DFT results

- CuAl2Cr3S8 (R3m): HSE06 hybrid DFT calculated band-gap energy 2.08 eV
- SrMg5P4 (P-3m1): HSE06 hybrid DFT calculated band-gap energy 1.89 eV